{"compound": "Lu2Ni2In", "space_group": "P4/mbm", "system": "r2SCAN-relaxed structure", "method": "HSE06 + Boltzmann transport with a constant relaxation time", "remark": "the same calculation in r2SCAN missed its lab check on Hall coefficients for a constant mean free path", "ordinary weak-field Hall coefficient at 295 K (negative if electron-like) (field along a) [×10⁻¹⁰ m³/C]": -2.63, "ordinary weak-field Hall coefficient at 295 K (negative if electron-like) (field along c) [×10⁻¹⁰ m³/C]": -7.32, "ordinary weak-field Hall coefficient at 295 K (negative if electron-like) (averaged over directions) [×10⁻¹⁰ m³/C]": -4.20}
{"compound": "interstitial H in amorphous In-Ga-Zn oxide (In:Ga:Zn = 5:1:3)", "system": "168-atom sample no. 3", "method": "r²SCAN", "remark": "a learned potential made the glass; the activation energy is too high, to judge by measurements", "long-range migration barrier from the deepest site (charge +1) [eV]": 1.34}
{"compound": "anatase TiO2 with 1 In for Ti and 1 Ta for Ti in 8 formula units", "system": "lowest arrangement found, stress-free, space group P-42m, the ideal anatase cell's axes a ≤ b", "method": "r²SCAN+rVV10", "remark": "this method missed its lab check; functionals disagree on whether it's polar; its symmetry isn't settled", "soft-mode frequency along a [cm-1]": 35, "soft-mode frequency along b [cm-1]": 35, "soft-mode frequency along c [cm-1]": 322, "soft-mode share of the ionic permittivity along a": 0.63, "soft-mode share of the ionic permittivity along b": 0.63, "soft-mode share of the ionic permittivity along c": 0.46}
{"compound": "gaseous W(NHSiH2NHSiH2Cl)Cl4", "method": "ωB97M-V//ωB97X-D3(BJ)", "ground-state spin multiplicity": 2}
{"compound": "Hf0.5Zr0.5O2:Ce (12.5 cat%) in the monoclinic P21/c phase", "system": "coherent with the (001) plane of the polar phase at 0% biaxial strain, in its own most stable orientation, one SQS supercell (Hf14Zr14Ce4O64)", "method": "LDA", "remark": "not checked against measurements", "calculated band gap (counting any defect levels) [eV]": 2.26}
{"compound": "c-Si", "system": "Sb–vacancy pair (E center) (SbSi–VSi), charge -2, spin 1/2, about D3d symmetry, nucleus: Si with 4 Si at 2.36 to 2.38 Å, 3.95 Å from the atom with the most spin, mean of 6 alike", "method": "DD-PBE0 on HSE06 geometries", "remark": "probably depends on the cell's size; sensitive to the k-mesh; rough, as it's sensitive to the k-mesh; the isotropic part lacks core polarization", "isotropic ²⁹Si hyperfine coupling a [MHz]": -5.92, "axial ²⁹Si hyperfine coupling b (A∥ = a + 2b) [MHz]": -1.13}
{"compound": "B at the Σ13 (510) symmetric tilt boundary with a [001] tilt axis in bcc molybdenum", "system": "interstitial segregant, 3.95 atoms/nm² of boundary", "method": "r²SCAN", "shortest B-Mo distance [Å]": 2.32, "Bader charge of the B solute [e]": -1.09, "expansion normal to the boundary, relative to the clean one [Å]": 0.12}
{"compound": "a-Si3N4 with 4.3 NH2/nm² and 4.3 NH/nm²", "system": "reaction N-H* + Ru(PhEt)(Et-chd) → N-Ru(Et-chd)(PhEt·H)* (Ru(PhEt)(Et-chd) = (1-ethyl-1,4-cyclohexadiene)(ethylbenzene)ruthenium) at a full inhibitor layer of acetylacetone (enol) (bound by Hacac + NH2* → C5H7O2* + NH3; 3.4 per nm²), less one molecule per cell,, 1.16 nm² periodic slab model", "method": "r²SCAN+rVV10", "remark": "one patch of a glass that a learned potential made; the slab has a lower form", "reacting H-C distance at the transition state [Å]": 1.18, "reacting Ru-N distance at the transition state [Å]": 3.53, "reacting N-H distance at the transition state [Å]": 1.70, "reacting Ru-C distance at the transition state [Å]": 2.49}
{"compound": "(Zn, Hf)-codoped w-Al0.75Sc0.25N with Zn on 2.08% and Hf on 2.08% of cation sites", "system": "no applied stress, one SQS realization with cell contents Al34Sc12HfZnN48", "method": "r²SCAN+rVV10", "volume per cation site [Å³]": 22.68, "c/a ratio": 1.552, "mean internal parameter u": 0.3910}
{"compound": "bare ruthenium(0001)", "system": "reaction Ru(tmm)(CO)3 → Ru(tmm)(CO)2* + CO* (Ru(tmm)(CO)3 = tricarbonyl(trimethylenemethane)ruthenium) at a full inhibitor layer of trimethoxy(propyl)silane (bound by Si(nPr)(OMe)3 → SiC6H15O3* + ½ H2; 1.9 per nm²), at a gas pressure of 10 Pa, in a 1.57 nm² simulation cell", "method": "transition-state theory on rev-vdW-DF2//r²SCAN+rVV10", "remark": "not checked against measurements; from a constrained structure, not a true saddle; the inhibitors move aside, over an unknown barrier; the top may be a constrained point on the way into the layer; with estimated vibrations", "log10 of the rate constant of the reaction from the adsorbed state in s⁻¹ (250 °C)": -0.1}
{"compound": "amorphous In-Ga-Zn oxide (In:Ga:Zn = 2:1:3)", "system": "In atom (bonded to 6 O at 2.06 to 2.38 Å), defect-free, quenched sample 2", "method": "HSE06 on r²SCAN geometries", "remark": "such values missed their lab check, which had only other elements; a learned potential made the glass; the sign means little, as η is near 1", "quadrupole coupling C_Q of ¹¹⁵In [MHz]": -308}
{"compound": "hydrolytic Si–O scission in aqueous acid (H3O⁺) of the Si(OH)3-OGe(OH)3 cluster representing the oxide of SiGe", "system": "1 M etchant, 3 more waters treated explicitly, associative channel", "method": "ωB97M-V/SMD//B3LYP-D4", "remark": "this method missed its lab check; probably too high, as the hydronium must stay beside the bond", "electronic energy of the product complex relative to the separated reactants [kJ/mol]": -38.3}
{"compound": "a-InGaZnO4 with 6.9 OH/nm²", "system": "reaction O-Ga(NMe2)2* + H2O → O-Ga(NMe2)(OH)* + HNMe2 (co-reactant's ligand exchange; following O-H* + Ga(NMe2)3 → O-Ga(NMe2)2* + HNMe2; the grafted Ga is bonded to one O and one OH of the surface), 1.16 nm² simulation cell", "method": "r²SCAN+rVV10", "remark": "one patch of a glass that a learned potential made", "length of the new Ga-O bond in the product [Å]": 1.82}
{"compound": "ferroelectric Pca2_1 Hf0.5Zr0.5O2(001) film sandwiched between Mo(110) electrodes under short-circuit conditions", "system": "8 cation planes thick, ordered alloy, bcc Mo strained to fit the film, abrupt single-domain model, polarization counted from cubic fluorite, with Al in place of all the outermost cations and 1/2 O removed for each outermost cation at its top interface, polarized away from the top interface, planes counted from the interface that the polarization points away from", "method": "r²SCAN+rVV10", "remark": "not checked against measurements", "mean cation Bader charge in cation plane 1 [e]": 2.28, "mean cation Bader charge in cation plane 2 [e]": 2.66, "mean cation Bader charge in cation plane 3 [e]": 2.67, "mean cation Bader charge in cation plane 4 [e]": 2.67, "mean cation Bader charge in cation plane 5 [e]": 2.67, "mean cation Bader charge in cation plane 6 [e]": 2.67}
{"compound": "the reaction Ir(MeCp)(chd)* + O* → Ir(chd)* + cyclo[C(CH3)(O)CHCHCHCH]* on Ir(211)", "system": "chd: 1,3-cyclohexadiene", "method": "harmonic transition-state theory on r²SCAN+rVV10//rev-vdW-DF2", "remark": "the same calculation in rev-vdW-DF2 missed its lab check on barriers; the saddle is only one stage's, and another may be higher; a much lower path may exist; DFT didn't follow the whole path", "log10 of the forward rate constant in s⁻¹ (200 °C, per site at unit coverages)": -31.9, "log10 of the forward rate constant in s⁻¹ (300 °C, per site at unit coverages)": -23.9, "log10 of the forward rate constant in s⁻¹ (400 °C, per site at unit coverages)": -18.3, "log10 of the backward rate constant in s⁻¹ (300 °C, per site at unit coverages)": -27.7}
{"compound": "wurtzite AlN co-doped with 25% Mg and 25% Zr on the cation sublattice, with the dopants filling adjacent basal planes one after another", "system": "variable-cell relaxation to zero stress, Al24Mg12Zr12N48 supercell", "method": "r²SCAN+rVV10", "mean Born effective charge of N (perpendicular to c) [e]": -2.76, "mean Born effective charge of N (along c) [e]": -2.83}
{"compound": "wurtzite ZnO", "space_group": "P63mc", "system": "Cu on Zn's site next to a vacancy of Zn, charge 0, spin 3/2, about C1 symmetry, nucleus: Zn with 4 O at 1.94 to 2.01 Å, 4.57 Å from the atom with the most spin", "method": "DD-PBE0 on HSE06 geometries", "remark": "sensitive to the k-mesh; the isotropic part lacks core polarization", "isotropic ⁶⁷Zn hyperfine coupling a [MHz]": -6.37, "axial ⁶⁷Zn hyperfine coupling b (A∥ = a + 2b) [MHz]": -0.60}
{"compound": "a-Al2O3 (7.2 OH/nm²)", "system": "reaction O-H* + MoO2Cl2 → O-MoO2Cl* + HCl at a full inhibitor layer of butyltrihydroxysilane (bound by Si(nBu)(OH)3 + OH* → SiC4H11O3* + H2O; 3.6 per nm²), 1.11 nm² periodic slab model", "method": "optB88-vdW//r²SCAN+rVV10", "remark": "not checked against measurements; from a constrained structure, not a true saddle; one patch of a glass that a learned potential made; the slab has a lower form", "transition-state energy (relative to the separated reactants) [eV]": 0.38, "activation barrier (from the adsorbed state) [eV]": 1.09}
{"compound": "OH⁺ + InH(OH) + 2e⁻ fragmentation channel of gas-phase InH(OH)2 under electron impact", "method": "CCSD(T)//ωB97X-D3(BJ)", "remark": "not checked against measurements", "thermochemical threshold energy at 0 K [eV]": 16.74}
{"compound": "(Ca, Si)-codoped w-AlN with Ca on 8.33% and Si on 8.33% of cation sites", "system": "(0001) epitaxial film, +2% biaxial strain, alloy modeled by one Al40Ca4Si4N48 SQS", "method": "r²SCAN+rVV10", "density [g/cm³]": 3.175, "effective polar phonon frequency (perpendicular to c) [cm-1]": 601, "effective polar phonon frequency (along c) [cm-1]": 558}
{"compound": "β polymorph of Ga2O3 (C2/m) with 9.5×10²⁰ silicon atoms per cm³ in place of 2.5% of its gallium atoms", "system": "uncharged dopants in a regular array, each next to 4 oxygen atoms, r2SCAN lattice as before doping, SOC ignored", "method": "r²SCAN", "remark": "not checked against measurements", "number of free electrons per dopant": 1}
{"compound": "monoclinic HfO2", "space_group": "P21/c", "system": "F-F pair (FO–FO), ground-state structure at each charge state q", "method": "HSE06", "remark": "the pair may not be bound; not checked against measurements", "lowest principal value of the elastic dipole (positive if it expands the crystal) (charge +2, Fermi level at the valence band top) [eV]": -2.9, "middle principal value of the elastic dipole (positive if it expands the crystal) (charge +2, Fermi level at the valence band top) [eV]": 4.8, "highest principal value of the elastic dipole (positive if it expands the crystal) (charge +2, Fermi level at the valence band top) [eV]": 5.2}
{"compound": "Al(CH3)2Br* → Al(CH3)Br* + CH3* on W(110)", "method": "r²SCAN+rVV10//rev-vdW-DF2", "remark": "the same calculation in rev-vdW-DF2 missed its lab check; no saddle, as the path falls straight to the products; a reactant or product has no intact minimum", "energy of the proposed path's top relative to the gas-phase reactant [eV]": -2.97}
{"compound": "Co(Me-amd)2 adsorbed on Co/Si-terminated CoSi(100) precovered with 6.4 Cl per nm²", "system": "1.56 nm² cell, Me-amd: N,N'-dimethylacetamidinate", "method": "optB88-vdW//rev-vdW-DF2", "remark": "the same calculation in rev-vdW-DF2 missed its lab check on clean surfaces; it binds differently on the clean surface", "change in adsorption energy from the clean surface (positive if weaker) [eV]": 2.25}
{"compound": "SiGe (F-43m) with Bi on 0.926% of the Si sites (2.2×10²⁰ cm⁻³)", "system": "ordered alloy, periodic array of neutral dopants, at the undoped r2SCAN lattice, site symmetry -43m", "method": "r²SCAN", "remark": "not checked against measurements", "mean nearest-neighbor distance of Bi [Å]": 2.681, "displacement of Bi from the lattice site [Å]": 0.00, "mean nearest-neighbor distance of the replaced atom in the undoped host [Å]": 2.402}
{"compound": "bixbyite In2O3", "space_group": "Ia-3", "system": "substitutional Si on the In site (SiIn), 8a site, CN = 6 (O), d_avg = 2.18 Å", "method": "r²SCAN", "distance from the Si atom to its nearest neighbour, O (charge +1) [Å]": 1.86, "displacement of the Si atom from the lattice site (charge +1) [Å]": 0.00}
{"compound": "organosilicate glass (SiCOH) with one methyl group to three Si (modelled as Si30C10O55H30)", "system": "reaction Si-O + H2 → Si-H + H-O of one molecule with one Si-O bond, at one 1.6 Å bond picked as typical, with the attacked Si bonded to 4 O, and the leaving O to 2 Si at an angle of 164° to the bond", "method": "PBE0-D3(BJ) on r²SCAN+rVV10 geometries", "remark": "barely checked against measurements; the glass is a bond-switching model; probably about 0.2 eV too low, to judge by coupled cluster on molecules", "transition-state energy (relative to the free gas and the empty glass) [eV]": 2.65, "activation barrier (from the molecule's lowest state beside the bond) [eV]": 2.72}
{"compound": "the gas-phase abstraction SiCl4 + CH3 → SiCl3 + CH3Cl", "method": "ωB97X-D3(BJ)", "C-Cl distance (new bond in the second product) [Å]": 1.77, "C-Cl Mayer bond order (new bond in the second product)": 0.97, "Hirshfeld charge on the C in the second product [e]": -0.08}
{"compound": "isolated neutral Ag–La atom pair", "system": "collision treated classically, repulsive wall only, lowest state found, as a function of relative translational energy", "method": "scalar-relativistic r²SCAN", "remark": "not checked against measurements", "momentum-transfer cross section (at 100 eV) [Å²]": 5.27, "momentum-transfer cross section (at 300 eV) [Å²]": 3.49, "momentum-transfer cross section (at 1000 eV) [Å²]": 2.03, "momentum-transfer cross section (at 3000 eV) [Å²]": 1.10}
{"compound": "conversion of ZnF* + H* to Zn* + HF* over the rhodium (111) surface", "method": "harmonic transition-state theory on RPBE//rev-vdW-DF2", "remark": "the saddle is only one stage's, and another may be higher; DFT didn't follow the whole path", "log10 of the forward rate constant in s⁻¹ (200 °C, per site at unit coverages)": 2.2, "log10 of the forward rate constant in s⁻¹ (300 °C, per site at unit coverages)": 4.0, "log10 of the forward rate constant in s⁻¹ (400 °C, per site at unit coverages)": 5.3, "log10 of the backward rate constant in s⁻¹ (300 °C, per site at unit coverages)": 10.4}
{"compound": "amorphous solid Ir20Si80", "system": "liquid-quenched", "method": "r²SCAN on PBEsol geometries", "remark": "not fully relaxed; a learned potential made the glass", "rough share of the projected density of states at the Fermi level (on Ir) [%]": 47, "rough share of the projected density of states at the Fermi level (on Si) [%]": 53}
{"compound": "wurtzite Al0.75Sc0.25N with Y on 16.7% of the cation sites", "system": "(0001) film at -2% biaxial strain, one quasi-random Al28Sc12Y8N48 cell", "method": "LDA", "remark": "not checked against measurements", "lattice constant a [Å]": 3.268, "lattice constant c [Å]": 5.113}